Simulation summary

[LDA] intermetallic TiNiAl2(110) surface in P4/mmm, #123, 4.0 Å thick film: density of states within about 0.2 eV of the Fermi level = 0.717 states/eV per atom, spin polarisation near the Fermi level = -17.02 %, largest spin moment on one atom = 0.568 μB
[HSE06] Ti6C5, (110) film, about 9 Å thick, with Hf for the outermost Ti: density of states within about 0.2 eV of the Fermi level = 0.333 states/eV per atom
[WC] intermetallic HfPt2Cu in I4/mmm, #139: density of states within about 0.2 eV of the Fermi level = 0.364 states/eV per atom, mean Fermi velocity = 5.851 10⁵ m/s
[r²SCAN] intermetallic Ni2Ga2Al(11-20) surface in P-3m1, #164, 6.0 Å thick film: density of states within about 0.2 eV of the Fermi level = 0.446 states/eV per atom
[LDA] VRu3 in P63/mmc: density of states within about 0.2 eV of the Fermi level = 1.364 states/eV per atom
[r²SCAN+rVV10] intermetallic Ni5Ga4Al in P4/mmm, #123: density of states within about 0.2 eV of the Fermi level = 0.388 states/eV per atom
[r²SCAN] intermetallic Sc3Ir2Cu(100) surface in Cmmm, #65, 4.6 Å thick film: density of states within about 0.2 eV of the Fermi level = 0.796 states/eV per atom
[r²SCAN] intermetallic TiCo5(100) surface in Cmmm, #65, 5.2 Å thick film (remark: doubtful): density of states within about 0.2 eV of the Fermi level = 0.822 states/eV per atom, spin polarisation near the Fermi level = -37.83 %, largest spin moment on one atom = 1.961 μB
[LDA] intermetallic Sc2PdAg(110) surface in P4/mmm, #123, 14.1 Å thick film (remark: doubtful: the k-mesh, or the interpolation on it, may be too coarse): density of states within about 0.2 eV of the Fermi level = 0.860 states/eV per atom
[r²SCAN] terbium ruthenium phosphide (TbRu2P2) in I4/mmm, #139: density of states within about 0.2 eV of the Fermi level = 0.535 states/eV per atom, spin polarisation near the Fermi level = -34.32 %, largest spin moment on one atom = 5.983 μB
[rMS-RPBEl] LiCu2Si in Fm-3m: density of states within about 0.2 eV of the Fermi level = 0.217 states/eV per atom, mean Fermi velocity = 10.96 10⁵ m/s
[LDA] NiCuIn4 in P4/mmm, (101) surface, 3.6 Å film: density of states within about 0.2 eV of the Fermi level = 0.589 states/eV per atom
[r²SCAN-L] intermetallic PtAu3 in Pmmm, #47: density of states within about 0.2 eV of the Fermi level = 0.365 states/eV per atom, mean Fermi velocity = 7.936 10⁵ m/s
[PBEsol] titanium platinum silicide (TiPtSi2) in Pmn2_1, #31, (100) surface, 10.0 Å thick film: density of states within about 0.2 eV of the Fermi level = 0.518 states/eV per atom
[PBEsol] Mo2TiSiC4(11-20) surface in P3m1, #156, 5.0 Å thick film: density of states within about 0.2 eV of the Fermi level = 0.403 states/eV per atom
[BEEF-vdW] Mg5La6Ag in Cmmm, (100) surface, 8.2 Å film: density of states within about 0.2 eV of the Fermi level = 1.242 states/eV per atom
[PBEsol] Ni3Bi2Te2, (001) film, about 12 Å thick (on the ordered crystal's own axes), with Sb for the outermost Bi: density of states within about 0.2 eV of the Fermi level = 0.622 states/eV per atom
[optB88-vdW] Mg3Y3Au2Ga in P-62m (remark: doubtful): density of states within about 0.2 eV of the Fermi level = 0.619 states/eV per atom
[LDA] intermetallic SrPtIn(10-10) surface in P-62m, #189, 6.6 Å thick film (remark: doubtful): density of states within about 0.2 eV of the Fermi level = 0.434 states/eV per atom
[r²SCAN+rVV10] rhodium nickel silicide (RhNi3Si2) in Pmc2_1, #26, (010) surface, 6.9 Å thick film: density of states within about 0.2 eV of the Fermi level = 0.381 states/eV per atom
[rVV10] tantalum tin selenide (TaSnSe2) in P-6m2, #187: density of states within about 0.2 eV of the Fermi level = 0.420 states/eV per atom, mean Fermi velocity = 4.628 10⁵ m/s
[r²SCAN] lanthanum iron germanide (LaFeGe3) in I4mm, #107, (100) surface, 8.6 Å thick film: density of states within about 0.2 eV of the Fermi level = 0.419 states/eV per atom, spin polarisation near the Fermi level = -46.37 %, largest spin moment on one atom = 2.554 μB
[r²SCAN] intermetallic MgY2Au(110) surface in P4/mmm, #123, 7.8 Å thick film: density of states within about 0.2 eV of the Fermi level = 0.926 states/eV per atom
[rev-vdW-DF2] Ta3W2C5 in Immm, (010) surface, 8.8 Å film: density of states within about 0.2 eV of the Fermi level = 0.391 states/eV per atom
[PBEsol] intermetallic Mn2Ga2Sn(10-10) surface in P-3m1, #164, 11.3 Å thick film: density of states within about 0.2 eV of the Fermi level = 0.573 states/eV per atom, spin polarisation near the Fermi level = -4.45 %, largest spin moment on one atom = 3.324 μB
[HSE06] intermetallic Mg3Y2Cu(10-10) surface in P6_3/mmc, #194, 5.1 Å thick film (remark: doubtful): density of states within about 0.2 eV of the Fermi level = 0.748 states/eV per atom
[r²SCAN+rVV10] Zr5TiZn6 in Cmmm, (010) surface, 13.8 Å film: density of states within about 0.2 eV of the Fermi level = 0.584 states/eV per atom
[PBEsol] calcium cobalt phosphide (CaCo2P2) in P4/nmm, #129: density of states within about 0.2 eV of the Fermi level = 0.581 states/eV per atom
[PBEsol] LuMn2Ge2 in I4/mmm, (100) surface, 5.8 Å film: density of states within about 0.2 eV of the Fermi level = 0.770 states/eV per atom, spin polarisation near the Fermi level = -14.99 %, largest spin moment on one atom = 2.727 μB
[PBEsol] intermetallic HfCoNiGa in F-43m, #216: density of states within about 0.2 eV of the Fermi level = 0.809 states/eV per atom, mean Fermi velocity = 3.003 10⁵ m/s, shear modulus (Hill average) = 52.41 GPa, Young's modulus (Hill average) = 143.7 GPa, elastic constant C11 = 223.4 GPa, elastic constant C12 = 166.4 GPa
[HSE06] intermetallic YbAu2(110) surface in I4/mmm, #139, 10.3 Å thick film (remark: doubtful): density of states within about 0.2 eV of the Fermi level = 0.294 states/eV per atom
[r²SCAN+SOC] intermetallic YPtPdIn in F-43m, #216: density of states within about 0.2 eV of the Fermi level = 0.466 states/eV per atom, mean Fermi velocity = 7.002 10⁵ m/s